| compound | space group | case | theory | remark | result |
|---|---|---|---|---|---|
| gaseous Ta(NtBu)Cl3 | - | - | PBE0-D3(BJ) | - | Ta-N bond length (central atom to ligand) 1.736 Å; Ta-Cl bond length (central atom to ligand) 2.286 Å; q<sub>IAO</sub> of the central Ta 1.26 e; net atomic charge of the central tantalum atom by Bader partitioning 2.46 e |
| gaseous In(SiMe3)Cl2 | - | name: dichloro(trimethylsilyl)indium | PBE0-D3(BJ)//ωB97X-D3(BJ) | not checked against measurements | first vertical ionization energy 9.25 eV; adiabatic IP 8.53 eV; vertical first electron affinity 0.50 eV; adiabatic electron affinity 1.52 eV; vertical electron detachment energy of the anion 2.44 eV |
| Mo | Im-3m | Ag on Mo's site at the top of the slip by 1/2[1-11] on (110) | PBEsol on r2SCAN geometries | not checked against measurements | segregation energy at the site closest to the fault plane (negative = bound) -0.822 eV |
| Hf2Si | I4/mcm | 0.2 at.% excess Si | r2SCAN + dilute-defect thermodynamics | this method missed its lab check on diffusion in compounds; a lower path may exist | effective activation energy for Si-vacancy-mediated diffusion in the basal plane at 300 °C (formation + migration) 10.93 eV; effective activation energy for diffusion in the basal plane via the Hf antisite-vacancy pair at 300 °C (formation + migration) 16.18 eV; effective activation energy for diffusion in the basal plane via the Si antisite-vacancy pair at 300 °C (formation + migration) 5.08 eV; effective E<sub>a</sub> of diffusion by the divacancy mechanism at 300 °C, basal plane, sum of formation and migration energies 8.80 eV; effective activation energy for Hf interstitial-mediated diffusion in the basal plane at 300 °C (formation + migration) 8.77 eV; effective activation energy for Si interstitial-mediated diffusion in the basal plane at 300 °C (formation + migration) 4.51 eV |
| first-order saddle point along the gas-phase silylation pathway from TiBr<sub>4</sub> + SiHCl<sub>3</sub> to Ti(SiCl<sub>3</sub>)Br<sub>3</sub> + HBr | - | singlet path | ωB97X-D3(BJ) | - | incipient H–Br bond distance 1.50 Å; Mayer bond order (MBO) of the H–Br bond being formed 0.67 |
| amorphous oxide with a metal composition of In:Ga:Zn = 2:1:2 | - | O atom (bonded to 3 In and 1 Ga; 2.70 Å from the defect) at an O vacancy (charge +2; the missing O was bonded to 3 In and 1 Zn; nearest metals In at 2.1 Å, Zn at 2.1 Å, In at 2.3 Å, In at 2.7 Å and In at 3.3 Å) | r2SCAN | such values missed their lab check; a learned potential made the glass | ¹⁷O QCC (C_Q) 2.57 MHz; EFG tensor asymmetry 0.62 |
| gaseous ZrHCl | - | name: chlorohydridozirconium | ωB97X-D3(BJ) | - | zirconium–hydrogen distance 1.874 Å; zirconium–chlorine distance 2.346 Å; angle subtended at Zr by Cl and H 126 deg |
| Ti(NH<sub>3</sub>)F<sub>4</sub>* → Ti(NH<sub>3</sub>)F<sub>3</sub>* + F* on N/Ti-terminated TiN(100) | - | - | RPBE//rev-vdW-DF2 | this method puts whole depositions too far uphill | surface reaction energy ΔE, each adsorbate in its own cell 1.04 eV |
| gas-phase ion-pair formation e⁻ + SiMe2(CF3) → SiMe(CF3)⁻ + CH3⁺ + e⁻ | - | - | r2SCAN-D4//ωB97X-D3(BJ) | not checked against measurements | thermodynamic energy threshold E<sub>thr</sub> at 0 K 11.41 eV |
| amorphous HfO<sub>2</sub>/amorphous In<sub>2</sub>O<sub>3</sub> heterostructure | - | Hf atom (bonded to 6 O at 1.94 to 2.49 Å; 3.0 Å from the defect's centre; 0.6 Å into the amorphous HfO2 from the interface) at an O vacancy with added 2 H (charge +4; 2.1 Å into the amorphous In2O3 from the interface) in a stack | PBEsol ΔSCF on HSE06 geometries | atoms' shifts narrowly missed their lab check; one small model of the interface; the passivant doesn't stay bonded at the defect; the frozen core made Hf's shifts 21% too large in test molecules | Hf 4f binding energy shift relative to the average inside the defect-free amorphous HfO<sub>2</sub> 0.78 eV; ΔE<sub>init</sub>(Hf 4f) relative to the mean binding energy inside defect-free a-HfO<sub>2</sub> 0.83 eV; final-state contribution to the Hf 4f core-level shift relative to the mean line inside defect-free amorphous HfO<sub>2</sub> -0.05 eV |
| rhombohedral YOF | R-3m, rhombohedral | B<sub>F</sub> | r2SCAN with HSE06 band edges | the carriers may be the host's own; a charge may not be stable; the host's gap may be too narrow | charge-state transition level (2−/3−) referenced to the VBM 5.87 eV; charge-state transition level (2−/3−) under the CBM 0.77 eV |
| single Mo adatom on the Ta(110) surface alloy with 25 at.% Pd in the outermost layer | - | - | r2SCAN+rVV10 | this method missed its lab check on metal adatoms; the added element's arrangement is assumed | adatom binding energy relative to the free atom (negative = bound) -4.552 eV |